{"formula": "gas-phase reaction GeMe(NH2)3 → Ge(NH2)3 + Me", "xc": "PBE0-D3(BJ)", "bond dissociation enthalpy at 298 K [kJ/mol]": 313.5, "reaction entropy at 298 K and 1 bar [J/(mol K)]": 157}
{"formula": "amorphous In-Ga-Zn oxide (In:Ga:Zn = 1:2:1)", "case": "Ga atom (bonded to 5 O at 1.92 to 2.08 Å), defect-free, quenched sample 2", "xc": "r²SCAN with semicore states", "remark": "such values missed their lab check; a learned potential made the glass", "quadrupole coupling C_Q of ⁷¹Ga [MHz]": 14.9}
{"formula": "beta-Ga₂O₃", "case": "Fe interstitial migration, path: the lowest for long-range travel along one line, charge +3", "xc": "GGA-PBEsol", "remark": "a rival form or path lies close; not checked against measurements", "migration volume (positive if pressure raises the barrier) [Å³]": -1.1}
{"formula": "gaseous SiH3OO⁻", "case": "singlet, rearranged, anion of: silylperoxyl radical", "xc": "ωB97X-D3(BJ)", "zero-point energy [eV]": 0.807, "lowest harmonic wavenumber [cm-1]": 202, "highest harmonic wavenumber [cm-1]": 2084}
{"formula": "isolated neutral F–Pt atom pair", "case": "lowest state identified, atoms colliding head-on, vs. initial relative kinetic energy", "xc": "scalar-relativistic Hartree-Fock", "remark": "not checked against measurements; lacks spin-orbit coupling, which matters here", "distance of closest approach (at 1 eV) [Å]": 1.557, "distance of closest approach (at 3 eV) [Å]": 1.487, "distance of closest approach (at 10 eV) [Å]": 1.337, "distance of closest approach (at 30 eV) [Å]": 1.158, "distance of closest approach (at 100 eV) [Å]": 0.926, "distance of closest approach (at 300 eV) [Å]": 0.711}
{"formula": "AlN:B (layered hexagonal, planarity enforced, 8.33% of all cation sites, alternate (0001) planes doped)", "case": "Al₄₄B₄N₄₈ periodic cell, no epitaxial constraint, relaxed lattice", "xc": "LDA", "remark": "not checked against measurements", "lattice constant a [Å]": 3.216, "lattice constant c [Å]": 4.172}
{"formula": "Si", "case": "Mn at an interstitial site (Mnᵢ), overall spin moment 4 μB when the defect charge is +1, 3 μB when it is 0", "xc": "DD-r²SCAN", "remark": "such values missed their lab check", "vertical emission energy if radiative (electron capture at charge +1) [eV]": 0.25, "vertical photoionization energy (electron release from charge 0) [eV]": 0.41, "vertical emission energy if radiative (hole capture at charge 0) [eV]": 0.74, "vertical photoionization energy (hole release from charge +1) [eV]": 0.90}
{"formula": "amorphous Ga-Zn mixed oxide with a molar Ga-to-Zn ratio of 1:2", "case": "O atom (neighbours Ga at 1.86 Å (which has 4 O), Ga at 1.88 Å (4 O), Zn at 2.02 Å (4 O); 3.78 Å from the defect) at an O vacancy (charge 0; the missing O was bonded to 1 Ga and 2 Zn; nearest metals Zn at 1.4 Å, Ga at 1.5 Å, Zn at 2.2 Å, Ga at 3.2 Å and Ga at 3.5 Å)", "xc": "LAK on r²SCAN geometries", "remark": "such values missed their lab check; a learned potential made the glass; the sign means little, as η is near 1", "quadrupole coupling C_Q of ¹⁷O [MHz]": -4.16, "field-gradient asymmetry η": 0.95}
{"formula": "aminated monoclinic HfO2(001), with 3.8 bridging NH2 and 3.8 bridging OH per nm²", "case": "surface N atom (bonded to 2 H and Hf, and to Si of the adsorbate; donating an H bond to O; 0.6 Å above the adsorbate-free surface's top heavy atom) beside reacted SiMe3Cl (split into C3H9Si (on N) and Cl (on Hf)), coverage 0.95 per nm²", "xc": "HSE06 ΔSCF on r²SCAN+rVV10 geometries", "remark": "its lab check passed, but had no case like this; the surface is metastable, as it has a lower form; other products may be lower", "core-level N 1s binding energy (from the vacuum level of the adsorbate-free surface, calibrated to one measured line) [eV]": 403.43}
{"formula": "amorphous In-Ga-Zn oxide (In:Ga:Zn = 2:1:1)", "case": "O atom (bonded to 1 In, 1 Ga and 2 Zn; 3.09 Å from the defect) at interstitial H (charge -1; as a hydroxyl; nearest metals In at 2.5 Å, In at 2.7 Å, Zn at 2.8 Å, Zn at 2.8 Å and In at 2.9 Å)", "xc": "r²SCAN", "remark": "such values missed their lab check; a learned potential made the glass; the structure isn't a minimum in HSE06; metals trap two of the electrons, and in HSE06 such forms are almost never as stable as charge +1; includes a lasting rearrangement of the glass", "quadrupole coupling C_Q of ¹⁷O [MHz]": 3.96, "field-gradient asymmetry η": 0.52}
{"formula": "α-quartz O₂Si", "case": "Si vacancy (VSi), charge -3, spin 1/2, about C1 symmetry, nucleus: Si with 4 O at 1.57 to 1.66 Å, 3.75 Å from the atom with the most spin", "xc": "PBEsol on HSE06 geometries", "remark": "HSE06, which gave the structure, may spread the hole too far", "net spin on the atom (in its Voronoi cell) [electrons]": 0.017}
{"formula": "bare W(110)", "case": "reaction HfCpCl3 → Hf(C5H5)Cl2* + Cl* (HfCpCl3 = trichloro(cyclopentadienyl)hafnium) at a full inhibitor layer of aniline (bound by aniline → C6H6N* + ½ H2; 2.0 per nm²), 1.48 nm² cell", "xc": "rev-vdW-DF2//r²SCAN+rVV10", "remark": "not checked against measurements", "reaction energy (from the separated reactants to the adsorbed products) [eV]": -0.88}
{"formula": "amorphous InGaZnO₄ with a low mass density of 5.24 g cm⁻³", "case": "O atom (bonded to 1 In, 1 Ga and 1 Zn; 2.32 Å from the defect) at an O vacancy holding one H (charge -1; as H on metal; the missing O was bonded to 2 Ga and 1 Zn; nearest metals Ga at 1.4 Å, Ga at 1.4 Å, Zn at 1.9 Å, Ga at 3.8 Å and In at 3.8 Å)", "xc": "r²SCAN", "remark": "such values missed their lab check; a learned potential made the glass; metals trap two of the electrons, and in HSE06 such forms are almost never as stable as charge +1", "quadrupole coupling C_Q of ¹⁷O [MHz]": -7.09, "field-gradient asymmetry η": 0.68}
{"formula": "the reaction N2H4* → 2 NH2* on Mo(110) precovered with 1.1 PhEt per nm²", "case": "1.75 nm² cell, PhEt: ethylbenzene", "xc": "RPBE//rev-vdW-DF2", "remark": "any barrier to entering the layer is left out", "energy of the transition state relative to the gas-phase reactant [eV]": -0.39}
{"formula": "a-InGaZnO (In:Ga:Zn = 4:2:3)", "case": "H on metal at an O vacancy holding one H (charge -1; with two electrons trapped on metals)", "xc": "r²SCAN", "remark": "such values missed their lab check, which had only other elements; a learned potential made the glass; most sites may ionize in a larger cell; some sites include a lasting rearrangement of the glass; most sites are probably less stable than at charge +1", "size of the quadrupole coupling C_Q of ²H (mean over 15 sites) [MHz]": 0.060, "size of the quadrupole coupling C_Q of ²H (lowest of 15 sites) [MHz]": 0.026, "size of the quadrupole coupling C_Q of ²H (highest of 15 sites) [MHz]": 0.088, "scatter (1σ) of the size of the quadrupole coupling C_Q of ²H (over 15 sites) [MHz]": 0.017, "size of the quadrupole coupling C_Q of ²H (mean over the 4 sites where it's bonded to 1 Ga and 1 Zn) [MHz]": 0.070, "size of the quadrupole coupling C_Q of ²H (mean over the 3 sites where it's bonded to 2 In) [MHz]": 0.056}
{"formula": "Al substituting for one Ti atom 4.5 Å beneath the Si-terminated (021) surface of C49-TiSi₂", "case": "axes a < c < b", "xc": "RPBE on rescaled rev-vdW-DF2 geometries", "remark": "the same calculation in rev-vdW-DF2 missed its lab check on pure metals; the real surface would probably be partly covered by its own adatoms; metastable, as a structure with a displaced host atom lies lower", "substitution energy (Al taken from solid Al, Ti returned to solid Ti) [eV]": 3.30}
{"formula": "InP", "sg": "F4̄3m, cubic", "case": "under equibiaxial tensile strain in the (110) plane, relaxed along the normal", "xc": "GGA-PBEsol", "mean in-plane true stress (at 12% biaxial strain) [GPa]": 10.6, "mean in-plane true stress (at 14% biaxial strain) [GPa]": 11.2, "mean in-plane true stress (at 16% biaxial strain) [GPa]": 11.5, "mean in-plane true stress (at 18% biaxial strain) [GPa]": 11.6, "mean in-plane true stress (at 20% biaxial strain) [GPa]": 11.4, "mean in-plane true stress (at 22% biaxial strain) [GPa]": 11.1}
{"formula": "water attack on SiH₃-F with Si–F bond rupture in aqueous media", "case": "associative mechanism, in pure water, 3 extra water molecules treated explicitly", "xc": "LC-ωPBE-D3(BJ)/SMD//B3LYP-D4", "remark": "this method missed its lab check", "Gibbs energy barrier at 25 °C (largest rise from the reactants or any minimum reached first) [kJ/mol]": 59.4, "log10 of the Eyring rate per bond in s⁻¹ (25 °C, in pure water)": 2.4}
{"formula": "gaseous SiF3(NHtBu)", "case": "name: (tert-butylamino)trifluorosilane", "xc": "ωB97M-V//ωB97X-D3(BJ)", "remark": "not checked against measurements; the ion is at best metastable; a dipole-bound anion wouldn't show in this basis", "adiabatic electron affinity [eV]": -0.86}
{"formula": "the gas-phase dissociative ionization e⁻ + TiCl(OMe)2 → TiCl(OMe) + OCH3⁺ (rearranged) + 2 e⁻", "xc": "B2GP-PLYP-D3(BJ)//ωB97X-D3(BJ)", "remark": "not checked against measurements", "thermochemical threshold energy at 0 K [eV]": 11.82}
{"formula": "BF₃ adsorbed on 4H-SiC(0001) with monolayer H termination of the top Si atoms", "case": "undissociated, 1.02 molecules/nm²", "xc": "r²SCAN+rVV10", "shortest nonbonded distance from adsorbate B to surface H [Å]": 2.33, "largest change in B-F bond length on adsorption [Å]": 0.003}
{"formula": "CoSi₂(111) (bare, Si-Co-Si termination)", "case": "C atom (bonded to 2 H and O, and to Si of the surface) of intact adsorbed HCHO, surface concentration Γ = 0.91 nm⁻²", "xc": "r²SCAN on r²SCAN+rVV10 geometries", "Bader charge of C (ground state) [e]": -0.10, "Bader charge of C (with the core hole, counting its charge) [e]": -0.79, "adsorbate's gain of Bader electrons with the core hole (which overstates the charge transfer)": 0.55}
{"formula": "the gas-phase abstraction AlF3 + H → AlF2 + HF", "xc": "transition-state theory with Eckart tunneling on ωB97M-V//ωB97X-D3(BJ)", "log10 of the rate constant in cm³ molecule⁻¹ s⁻¹ (100 °C, high-pressure limit)": -21.8, "log10 of the rate constant in cm³ molecule⁻¹ s⁻¹ (200 °C, high-pressure limit)": -19.3, "log10 of the rate constant in cm³ molecule⁻¹ s⁻¹ (300 °C, high-pressure limit)": -17.7, "log10 of the rate constant in cm³ molecule⁻¹ s⁻¹ (400 °C, high-pressure limit)": -16.5}
{"formula": "wurtzite GaN with Ca on 16.7% of the cation sites and Hf on 16.7% of the cation sites", "case": "(0001) film at 0% biaxial strain, one quasi-random Ga32Ca8Hf8N48 cell", "xc": "r²SCAN+rVV10", "remark": "not checked against measurements", "electromechanical coupling kt² [%]": 7.1}
{"formula": "C in place of one N atom 2.1 Å below the TiN(100) surface", "xc": "r²SCAN+rVV10 on rescaled rev-vdW-DF2 geometries", "remark": "the same calculation in rev-vdW-DF2 missed its lab check on pure metals", "substitution energy (C taken from gaseous CH4 minus 2 H2, N returned to gaseous NH3 minus 3/2 H2) [eV]": 1.80, "segregation energy (from the like site 4.3 Å deep, negative if this site is favored) [eV]": -0.13}
{"formula": "Cu", "sg": "Fm3̄m, cubic", "case": "isolated 1.07 nm thick (100) slab, slab of 6 atomic layers, ordered F adlayer (7.8 atoms/nm²) on the top surface, 300 K, transport along [011]", "xc": "PBEsol on rescaled r²SCAN geometries", "remark": "not checked against measurements", "ballistic conductance per width (Fermi level shifted by -0.2 eV) [G₀/nm]": 10.4, "ballistic conductance per width (Fermi level shifted by -0.1 eV) [G₀/nm]": 8.33, "ballistic conductance per width (Fermi level shifted by +0.1 eV) [G₀/nm]": 9.62, "ballistic conductance per width (Fermi level shifted by +0.2 eV) [G₀/nm]": 12.6}
{"formula": "magnesium- and silicon-codoped wurtzite AlN, with 8.33% and 8.33% of cation sites occupied, respectively", "case": "(0001) film, in-plane biaxial strain -2%, a single quasi-random Al₄₀Mg₄Si₄N₄₈ configuration", "xc": "r²SCAN+rVV10", "remark": "not checked against measurements", "static permittivity perpendicular to c (at fixed strain)": 7.63, "static permittivity along c (at fixed strain)": 8.98}
{"formula": "reaction Si(SiH₃)₂(OH)-SiH₃ + F⁻ (Si-Si cleavage, aqueous, Si cluster model)", "case": "associative pathway, 3 additional explicit waters, etchant concentration 1 mol/L", "xc": "ωB97M-V/SMD//B3LYP-D4", "remark": "this method missed its lab check; the change with temperature is unreliable", "Gibbs energy barrier at 80 °C (largest rise from the reactants or any minimum reached first) [kJ/mol]": 78.0, "log10 of the Eyring rate per bond in s⁻¹ (80 °C, 1 mol/L of etchant)": 1.3}
{"formula": "SrTiO₃ in the perovskite structure with 1 La and 1 Al substituting for Sr and Ti, respectively, per 4 f.u.", "case": "(001) film, biaxial strain ε = +1%, minimum-energy configuration among those sampled, P1", "xc": "DD-PBE0 on r²SCAN+rVV10 geometries", "remark": "not checked against measurements; for one orientation of the dopants", "calculated band gap [eV]": 3.52}
{"formula": "[Ru(CH₄N₂O)(H₂O)₅]³⁺ complex in water", "case": "octahedral, doublet, ligand bound by 1 carbonyl O; ligand, in any protonation state: urea", "xc": "B3LYP-D4/C-PCM with 12 explicit outer waters", "mean bond length from Ru to the ligand's carbonyl O [Å]": 2.022, "mean bond length from Ru to water [Å]": 2.063, "number of hydrogen bonds donated to the outer waters": 11, "number of hydrogen bonds accepted from the outer waters": 3}
{"formula": "gaseous SiEtF", "case": "name: ethylfluorosilicon", "xc": "PBE0-D3(BJ)//ωB97X-D3(BJ)", "remark": "this method's mean absolute error is over its lab check's limit", "adiabatic electron affinity [eV]": 0.58}
{"formula": "amorphous In-Ga mixed oxide with a molar In-to-Ga ratio of 1:5", "case": "O atom (bonded to 3 Ga; 3.21 Å from the defect) at interstitial H (charge -1; as a hydroxyl; nearest metals Ga at 2.3 Å, Ga at 2.4 Å, In at 2.6 Å, Ga at 2.8 Å and Ga at 3.0 Å)", "xc": "r²SCAN", "remark": "not checked against measurements; a learned potential made the glass; metals trap two of the electrons, and in HSE06 such forms are almost never as stable as charge +1; without the cell's charged background, about 0.2 eV higher per unit of positive charge; with the core hole its sign may differ", "initial-state O 1s binding-energy shift (relative to its element's mean in the defect-free film) [eV]": -0.59, "initial-state O 1s binding-energy shift (relative to the same atom without the defect) [eV]": -0.03}